compound, space group, theory, result
La6Zn23Ge, Fm-3m, r2SCAN, minimum Zn–Zn interatomic distance 2.69 angstrom; first-neighbor distance r(La–Ge) 2.95 angstrom
Bi2CuAlS5, Cmc2_1, r2SCAN, ΔH_f -0.6 eV/atom
BiIn2AlSe6, C2/c, r2SCAN+rVV10 shifted to the HSE06 gap, long-wavelength limit of the optical refractive index n_∞ 2.82; ε_∞ 7.93; real part of the complex refractive index at 589 nm 3.28; long-wavelength birefringence 0.160; double refraction for 589 nm light 0.351; photon energy hν at the 1 per micron onset of direct absorption 2.24 eV
Sr2UP3, C2/m, r2SCAN+rVV10, hole effective mass at 8 degrees from the direction perpendicular to the bc plane 39 m_e